{"compound": "amorphous InGaZnO4 of low density (5.24 g/cm³)", "system": "O atom (of a hydroxyl; neighbours Zn at 1.91 Å (which has 4 O), Zn at 2.03 Å (4 O); H at 1.005 Å; 1.0 Å from the defect) at interstitial H (charge -1; as a hydroxyl; nearest metals Zn at 2.4 Å, Zn at 2.4 Å, Ga at 2.6 Å, In at 2.9 Å and In at 3.5 Å)", "method": "LAK ΔSCF on r²SCAN geometries", "remark": "a learned potential made the glass; it may ionize in a larger cell; metals trap two of the electrons, and in HSE06 such forms are almost never as stable as charge +1; without the cell's charged background, about 0.2 eV higher per unit of positive charge", "O 1s core-level shift (CLS) from the mean O binding energy in the pristine film [eV]": 0.35}
{"compound": "hydrogen-covered 2×1 silicon (001) surface", "system": "band of the twist of GeH2 bonded to two Si (mixed with the wag of GeH2 bonded to two Si; one mode per cell) at the reacting site before the step H* + H* → H2(g) (with one atom from each of two neighbouring top atoms that aren't dimerised (SiH-H and GeH-H); each site atom also has an outer H), slab model with a cell area of 2.4 nm²", "method": "r²SCAN+rVV10", "remark": "not checked against measurements; this method's intensities are noisy on Si and Ge, and weak ones by twofold or more", "surface-normal component of the infrared intensity per cell [km/mol]": 0.1}
{"compound": "gaseous MeNO2", "system": "name: nitromethane", "method": "B2GP-PLYP-D3(BJ)//ωB97X-D3(BJ)", "remark": "not checked against measurements", "vertical photodetachment energy of the anion [eV]": 0.82}
{"compound": "gas-phase dissociative electron attachment e⁻ + SiMe2(OEt) → SiMe2⁻ + OEt", "method": "ωB97M-V//ωB97X-D3(BJ)", "remark": "not checked against measurements; a structure keeps a stray imaginary mode", "thermodynamic threshold energy at 0 K [eV]": 3.25}
{"compound": "solid Ta(C5Me5)(C7H7) (C7H7 has SMILES C1=CC=C[CH-]C=C1)", "system": "molecular crystal, space group Pnma, 4 formula units per primitive cell, an ordered model of a disordered crystal", "method": "rev-vdW-DF2", "mean Ta–C bond distance [Å]": 2.340, "shortest intermolecular C···H distance [Å]": 2.78, "shortest intermolecular H···H distance [Å]": 2.24, "shortest intermolecular C···C distance [Å]": 3.52}
{"compound": "layered hexagonal GaN alloyed with B (16.7% of the cation sublattice), flat layers imposed", "system": "εxx = εyy = +1% referred to the wurtzite phase's (0001) plane, one SQS realization, Ga40B8N48", "method": "LDA", "remark": "not checked against measurements", "lattice constant a [Å]": 3.079, "c-axis length [Å]": 5.165}
{"compound": "a-HfO2 with 6.7 F/nm²", "system": "reaction Hf* + 4 F* + 2 Sn(acac)2(g) → Hf vacancy + HfF2(acac)2(g) + 2 SnF(acac)(g) at a top Hf atom (originally bonded to 5 F and 1 O), in-plane supercell area: 1.19 nm2", "method": "rev-vdW-DF2//r²SCAN+rVV10", "remark": "r2SCAN+rVV10 missed its lab check on which materials etch; one patch of a glass that a learned potential made; the surface is metastable, as it has a lower form", "overall reaction energy, normalised to the number of atoms removed [eV]": 2.53}
{"compound": "loss of one H atom from adsorbed CH3CH to the surface, forming CH2CH* and H*, on Si-terminated CoSi2(111)", "method": "r²SCAN+rVV10//rev-vdW-DF2", "remark": "not checked against measurements", "reaction energy relative to isolated adsorbed species, without coadsorbate interactions [eV]": -0.18}
{"compound": "CH3O(ads) on Ru(0001)", "method": "rev-vdW-DF2", "net adsorbate charge (Bader partitioning of the electron density) [e]": -0.46, "ΔWF on adsorption, 1.02 nm² per adsorbate [eV]": -0.60, "highest unscaled harmonic adsorbate frequency ω_max [1/cm]": 3017}
{"compound": "indium mononitride", "space_group": "P63mc", "system": "1/3[1-100](0001) slip, glide-set plane, p-type with a carrier density of 10×10²⁰ cm^-3", "method": "r2SCAN", "magnitude of the slip vector [Å]": 2.048}
{"compound": "Pca2₁ Hf0.5Zr0.5O2 with Lu on 12.5% and Nb on 12.5% of the cation sites", "system": "zero external stress, random alloy modelled by one Hf12Zr12Lu4Nb4O64 SQS", "method": "r²SCAN+rVV10", "remark": "not checked against measurements", "K_VRH [GPa]": 202, "shear modulus G (VRH) [GPa]": 108}
{"compound": "a-SiO2 with 1.4 free OH/nm²", "system": "one impact of a neutral 15 eV Ar atom, incident along the normal, aimed at a point 0.1 Å from the middle of the widest gap between the top atoms, on a line that passes 0.78 Å from O 3.4 Å below the top and 1.48 Å from Si 3.7 Å below the top, slab at 0 K, depths below the host's highest atom, negative above it", "method": "r²SCAN molecular dynamics", "remark": "the total energy wasn't well conserved; one trajectory, not a mean; a learned potential made the glass", "instantaneous slab kinetic energy (t = 1.3 fs) [eV]": 0.00, "instantaneous slab kinetic energy (t = 8.8 fs) [eV]": 0.00, "instantaneous slab kinetic energy (t = 16.3 fs) [eV]": 0.01, "instantaneous slab kinetic energy (t = 23.8 fs) [eV]": 0.08, "instantaneous slab kinetic energy (t = 32.8 fs) [eV]": 1.90, "instantaneous slab kinetic energy (t = 46.3 fs) [eV]": 4.40}
{"compound": "Si impurity at the Σ9 (221)[1-10] symmetric tilt grain boundary in face-centered cubic Cu", "system": "1 solute atom per 0.77 nm²", "method": "r2SCAN", "remark": "not checked against measurements", "free surface segregation energy E_seg (bulk Cu substitutional reference, most stable site on either fracture surface, exothermic negative) [eV]": -0.42}
{"compound": "hydroxylated α-Al2O3(0001) slab carrying 15.3 bridging OH groups per square nanometer of surface", "system": "Br atom (in Br3Hf; bonded to Hf; accepting an H bond from O; Br-Hf 2.61 Å) of the adsorbed product of the step O-H* + HfBr4 → O-HfBr3* + HBr, surface concentration Γ = 0.73 nm⁻²", "method": "r²SCAN+rVV10", "remark": "the product may have lower forms", "H-bond distance as acceptor, measured to the H on the donor O [Å]": 2.40, "perpendicular height above the outermost heavy atom of the adsorbate-free substrate [Å]": 2.8}
{"compound": "gaseous SiMe(NH2)2⁺", "system": "singlet, cation of: diamido(methyl)silicon", "method": "ωB97X-D3(BJ)", "Hirshfeld charge of the silicon atom [e]": 0.70, "Hirshfeld partial charge on the methyl (Me) ligand [e]": 0.11, "Hirshfeld q(NH2) per ligand [e]": 0.10}
{"compound": "loss of one F atom from adsorbed SiF2CH3 to the surface, forming SiFCH3* and F*, on Si-terminated NbSi2(10-12)", "method": "rev-vdW-DF2", "remark": "this method missed its lab check", "activation energy from the adsorbed reactant [eV]": 0.39}
{"compound": "B2 ruthenium monoaluminide", "space_group": "Pm-3m", "system": "point defect Re_Al", "method": "PBEsol", "remark": "not checked against measurements", "ΔEf at a hydrostatic volume change ΔV/V0 = -1.5% [meV]": 48, "ΔEf at a hydrostatic volume change ΔV/V0 = +1.5% [meV]": -41, "formation energy shift under -2% in-plane biaxial strain on (001) [meV]": 83, "formation energy shift under +2% in-plane biaxial strain on (001) [meV]": -35, "change in defect formation energy at -1% strain under uniaxial stress along [100] [meV]": 12, "change in defect formation energy at +1% strain under uniaxial stress along [100] [meV]": -9}
{"compound": "SiMe3(NEt2) adsorbed on bare α-MoO3(010)", "system": "molecular adsorption, coverage 0.77 nm⁻²", "method": "r²SCAN+rVV10", "remark": "the gap nearly closes, so it's sensitive to the cell and method; at best metastable, as a reacted form is lower in r2SCAN+rVV10", "Bader net charge on the adsorbed molecule or its fragments [e]": 0.56, "vacuum level shift upon adsorption [eV]": -1.62, "adsorbate spin magnetic moment from Hirshfeld partitioning (absolute value) [μ_B]": 0.52}
{"compound": "the aqueous cleavage of the Si-N bond of Si(NH2)F2-NH2 (a cluster model of silicon nitride) by acid hydrolysis with H3O⁺", "system": "3 further explicit waters, etchant at 1 mol/L, associative path", "method": "DLPNO-CCSD(T)/CBS//B3LYP-D4 plus ωB97M-V/SMD solvation", "remark": "this method missed its lab check; in ωB97M-V/SMD it lies below a neighboring minimum, so is no barrier from that side", "free energy of the H-transfer transition state TS3 relative to the isolated reactants at 25 °C [kJ mol⁻¹]": -25.5}
{"compound": "TiN (100), bare", "system": "reaction Ru(dmbd)(CO)3 → Ru(dmbd)(CO)2* + CO* (Ru(dmbd)(CO)3 = tricarbonyl(2,3-dimethylbutadiene)ruthenium) at a full inhibitor layer of pyridine (bound by pyridine → C5H4N* + ½ H2; 4.5 per nm²), less one molecule per cell,, A = 1.78 nm², P = 10 Pa", "method": "transition-state theory on rev-vdW-DF2//r²SCAN+rVV10", "remark": "not checked against measurements; with estimated vibrations", "decadic logarithm of the reverse reaction rate constant, k in s⁻¹, at 250 °C": 5.3}
{"compound": "gaseous IrMe(CO)2", "system": "name: dicarbonyl(methyl)iridium", "method": "binary-encounter-Bethe (BEB) theory on Hartree-Fock orbitals with an ωB97M-V threshold", "remark": "not checked against measurements; Hartree-Fock's electronic state may differ from DFT's", "total ionization cross section at an incident electron energy of 10 eV [Å²]": 0.212, "total ionization cross section at an incident electron energy of 12 eV [Å²]": 0.801, "total ionization cross section at an incident electron energy of 15 eV [Å²]": 2.17, "total ionization cross section at an incident electron energy of 20 eV [Å²]": 4.73, "total ionization cross section at an incident electron energy of 30 eV [Å²]": 9.05, "total ionization cross section at an incident electron energy of 50 eV [Å²]": 12.8}
{"compound": "a 2-atom Au cluster on Ti(0001)", "system": "lowest form found, unreacted with the surface", "method": "RPBE", "remark": "the same calculation in r2SCAN+rVV10 missed its lab check; the slab's magnetism may be an artefact", "energy released per atom when isolated adatoms aggregate into the cluster (positive if exothermic) [eV]": -0.02, "energy cost of splitting off one atom as an isolated adatom [eV]": -0.05, "E/atom above the bulk metal [eV]": -1.16, "E_bind per atom, free-atom reference (positive = stable) [eV]": 3.62}
{"compound": "clean Mo(110)", "system": "reaction Mo(NtBu)2(NMe2)2 → Mo(NtBu)(NMe2)2* + NtBu* (Mo(NtBu)2(NMe2)2 = bis(tert-butylimido)bis(dimethylamido)molybdenum) at a full inhibitor layer of bis(dimethylamino)dimethylsilane (bound by SiMe2(NMe2)2 → SiC6H17N2* + ½ H2; 2.0 per nm²), A = 1.54 nm², P = 10 Pa", "method": "transition-state theory on optB88-vdW//r²SCAN+rVV10", "remark": "not checked against measurements; from a constrained structure, not a true saddle; its electronic state is in doubt; the final products' energy is unknown; with estimated vibrations", "base-10 logarithm of the per-site net rate in s⁻¹ at 150 °C, assuming no competing reactions": -68.9, "base-10 logarithm of the per-site net rate in s⁻¹ at 250 °C, assuming no competing reactions": -57.0, "base-10 logarithm of the per-site net rate in s⁻¹ at 350 °C, assuming no competing reactions": -48.8}
{"compound": "the aqueous cleavage of the Ge-O bond of Ge(OH)3-OSiH3 (a cluster model of SiGe's oxide) by Cl⁻", "system": "3 further explicit waters, etchant at 1 mol/L, associative path", "method": "ωB97M-V/SMD//B3LYP-D4", "remark": "this method missed its lab check", "reactant complex (RC) electronic energy relative to infinitely separated reactants [kJ mol⁻¹]": -56.6, "electronic energy ΔE of the first TS (formation of the germanium-chlorine bond) with the isolated reactants as zero [kJ mol⁻¹]": -34.7, "relative electronic energy of the adduct intermediate (separated reactants set to zero) [kJ mol⁻¹]": -37.9, "electronic energy change from the isolated reactants to transition state 2 (Ge-O bond dissociation) [kJ mol⁻¹]": 17.6, "E_elec(PC) rel. to isolated reactants [kJ mol⁻¹]": -26.3}